Calculations on a neutral magnesium-site vacancy in Rb₂MgGeTe₄ (I-42m) with r²SCAN yield a vacancy-induced Δμ_tot of 0.00 μ_B.
With r²SCAN+U, we obtain for a neutral oxygen-site vacancy in monoclinic Gd₂MoO₆ a vacancy-induced Δμ_tot of 0.00 μ_B.
Calculations on a neutral Bi vacancy in BiInS2 (R-3m) with r²SCAN yield a vacancy-induced Δμ_tot of 0.00 μ_B.
Calculations on a neutral niobium-site vacancy in 1:2 ordered perovskite Ba₃CaNb₂O₉ with r²SCAN yield a vacancy-induced Δμ_tot of 1 μ_B.
With r²SCAN, we obtain for a neutral iridium-site vacancy in Ru₅Ir₃ (Pmm2) a vacancy-induced Δμ_tot of 0.00 μ_B.
Calculations on a neutral oxygen-site vacancy in α-Mn₂GeO₄ with r²SCAN yield a vacancy-induced Δμ_tot of 0.00 μ_B.
With r²SCAN+rVV10, we obtain for a neutral gallium-site vacancy in defect chalcopyrite ZnGa₂Se₄ a vacancy-induced Δμ_tot of 1 μ_B.
With r²SCAN, we obtain for a neutral oxygen-site vacancy in Mg₃RuO₆ (R-3) a vacancy-induced Δμ_tot of 2 μ_B.
Calculations on a neutral copper-site vacancy in wurtzite-stannite Cu₂MgSnS₄ with r²SCAN yield a vacancy-induced Δμ_tot of 0.00 μ_B.
Calculations on a neutral tellurium-site vacancy in In₂TeSe₄ (I4/m) with r²SCAN+rVV10 yield a vacancy-induced Δμ_tot of 0.00 μ_B.
With r²SCAN, we obtain for a neutral Se vacancy in Mg2SiSe4 (Pnma) a vacancy-induced Δμ_tot of 0.00 μ_B.
With r²SCAN+rVV10, we obtain for a neutral thallium-site vacancy in TlEr₃Te₂ (C2/m) (remark: 4f moments left out) a vacancy-induced Δμ_tot of 0.00 μ_B.